Simulation summary

We ran PBEsol on the (001) surface of Fe2CoPt [Cmcm] (4.1 Å film) and found that its work function is 4.90 eV.

When the (11-20) face of AlSc3N4 [No. 166] (4.6 Å film) is calculated with optB88-vdW, the ionization potential is 3.73 eV.

We ran PBEsol on AlIn4P2As3 [No. 5] and found that its electron effective mass is 0.04 m_e.

When TiHfO4 [No. 11] is calculated with PBEsol, the calculated smallest direct gap is 3.427 eV.

When a 2D sheet of GaSe is calculated with PBE, the ionization potential is 5.83 eV.

When the (11-20) surface of Ru3Cu [P-6m2] (6.8 Å film) is calculated with PBE, the surface energy is 2.79 J/m2.

We ran PBEsol on the (100) face of PdPtSi [No. 119] (10.1 Å film) and found that its calculated band gap is 0.00 eV.

We ran PBE on Zr_{Lu} in rock salt LuSe (1 in 16) (remark: doubtful) and found that its substitution energy is 0.89 eV.